Computed values

optB88-vdW//rev-vdW-DF2 gives H2O on Rh(111) with 3.0 preadsorbed CH2CHCH2 per nm² (1.01 nm² cell) (remark: the same calculation in rev-vdW-DF2 missed its lab check on clean surfaces; it binds differently on the clean surface) a change in adsorption energy relative to the clean surface (positive = weaker binding) of 0.13 eV. r2SCAN+rVV10//rev-vdW-DF2 gives Co(iPr-dad)2 adsorbed on Si-terminated CoSi2(111) precovered with 16.1 Si per nm² (1.49 nm² cell, iPr-dad: 1,4-diisopropyl-1,4-diazabutadiene) (remark: the same calculation in rev-vdW-DF2 missed its lab check on clean surfaces; it binds differently on the clean surface) a change in adsorption energy relative to the clean surface (positive = weaker binding) of -0.22 eV. r2SCAN+rVV10//rev-vdW-DF2 predicts that CH3CH(CH3)OH adsorbed on Ru(0001) precovered with 1.9 (MeCp) per nm² (1.59 nm² cell) (remark: the same calculation in rev-vdW-DF2 missed its lab check on clean surfaces; the clean surface's cell may differ in width) has a change in adsorption energy relative to the clean surface (positive = weaker binding) of 0.15 eV. r2SCAN+rVV10//rev-vdW-DF2 gives H2 adsorbed on the Ru/Si-terminated (110) facet of RuSi with CsCl-type structure at an Si precoverage of 14.4 per nm² (0.97 nm² cell) (remark: the same calculation in rev-vdW-DF2 missed its lab check on clean surfaces; it binds differently on the clean surface) a change in adsorption energy relative to the clean surface (positive = weaker binding) of 0.43 eV. optB88-vdW//rev-vdW-DF2 predicts that adsorbed Ir(CH2CHCH2)(CO)3 on Ir(111) with preadsorbed O at 7.4 atoms/nm² (1.61 nm² cell) (remark: the same calculation in rev-vdW-DF2 missed its lab check on clean surfaces; a ligand is bound by another atom than usual; an adsorbed state may be short-lived; a bond is so stretched that an adsorbate may be little more than its pieces; it may split as it lands) has a change in adsorption energy relative to the clean surface (positive = weaker binding) of 1.34 eV. rev-vdW-DF2 predicts that atomic Cl on Si-terminated tetragonal MoSi2(112) with 2.4 (CH3)3CN per nm² preadsorbed (1.65 nm² cell) (remark: this method missed its lab check on clean surfaces; the clean surface's cell may differ in width) has a change in adsorption energy relative to the clean surface (positive = weaker binding) of 0.03 eV. optB88-vdW//rev-vdW-DF2 gives CH3O on Mo(321) with 1.2 preadsorbed C6H6 per nm² (1.67 nm² cell) (remark: the same calculation in rev-vdW-DF2 missed its lab check on clean surfaces; the clean surface's cell may differ in width) a change in adsorption energy relative to the clean surface (positive = weaker binding) of 0.00 eV. r2SCAN+rVV10//rev-vdW-DF2 gives Si2Cl6 on Co/Si-terminated CoSi(100) with 3.4 preadsorbed CO per nm² (1.17 nm² cell) (remark: the same calculation in rev-vdW-DF2 missed its lab check on clean surfaces; an adsorbed state may be short-lived; the slab's lower magnetic state isn't used) a change in adsorption energy relative to the clean surface (positive = weaker binding) of 0.69 eV. optB88-vdW//rev-vdW-DF2 predicts that AlH(CH3)2 adsorbed on Al-terminated Al3Ti(110) precovered with 3.6 CH3CH(CH3)O per nm² (1.4 nm² cell) (remark: the same calculation in rev-vdW-DF2 missed its lab check on clean surfaces; the layer rearranges into a higher form than its reference, and a lower one may exist; an adsorbed state may be short-lived; it binds differently on the clean surface) has a change in adsorption energy relative to the clean surface (positive = weaker binding) of 0.48 eV. r2SCAN+rVV10//rev-vdW-DF2 predicts that EtCpH adsorbed on Ni/Si-terminated NiSi(111) precovered with 1.9 (EtCp) per nm² (1.54 nm² cell, EtCpH: 1-ethylcyclopentadiene) (remark: the same calculation in rev-vdW-DF2 missed its lab check on clean surfaces; the clean surface's cell may differ in width) has a change in adsorption energy relative to the clean surface (positive = weaker binding) of 0.26 eV. rev-vdW-DF2 predicts that Al(CH3)3 adsorbed on Al-terminated Al3Ta(110) precovered with 8.6 CH3O per nm² (1.4 nm² cell) (remark: this method missed its lab check on clean surfaces; an adsorbed state may be short-lived; the layer has a lower arrangement that the search missed; it binds differently on the clean surface) has a change in adsorption energy relative to the clean surface (positive = weaker binding) of 0.72 eV. optB88-vdW//rev-vdW-DF2 gives CH3 adsorbed on Al-terminated θ-CuAl2(001) precovered with 2.2 Me-amd per nm² (1.83 nm² cell, Me-amd: N,N'-dimethylacetamidinate) (remark: the same calculation in rev-vdW-DF2 missed its lab check on clean surfaces; the layer has a lower arrangement that the search missed; the clean surface's cell may differ in width) a change in adsorption energy relative to the clean surface (positive = weaker binding) of -0.12 eV.